Computed values

Crystal & System & Method & Remark & Result \\
\hline
amorphous In-Ga-Zn oxide (In:Ga:Zn = 2:1:1) & 14 O atoms (those within 4 Å of the defect) at an O vacancy (charge +2; the missing O was bonded to 2 In, 1 Ga and 1 Zn; nearest metals Zn at 2.2 Å, Ga at 2.4 Å, In at 2.4 Å, In at 2.6 Å and Zn at 3.5 Å) & r2SCAN & not checked against measurements; a learned potential made the glass; without the cell's charged background, about 0.2 eV higher per unit of positive charge & average initial-state O 1s core-level binding energy shift relative to the same atoms in the defect-free structure 0.30 eV \\
dissociation of an isolated AsFBr molecule into AsBr and F⁻ upon capture of a free electron & - & CCSD(T)//ωB97X-D3(BJ) & not checked against measurements & thermochemical threshold at 0 K 0.94 eV \\